| formula | theory | remark | migration barrier of the pair of substitutional Cl and a vacancy on Mo sites (along [-111]) [eV] | migration barrier of the pair of substitutional Cl and a vacancy on Mo sites (along [2-57]) [eV] | migration barrier of the Cl interstitial or interstitialcy (along [-111]) [eV] | migration barrier of the Cl interstitial or interstitialcy (along [2-57]) [eV] |
|---|---|---|---|---|---|---|
| Cl diffusion along the Σ13 (431)[-111] symmetric tilt grain boundary in bcc Mo | RPBE | the same calculation in r2SCAN missed its lab check | 1.69 | 1.92 | 0.75 | 2.29 |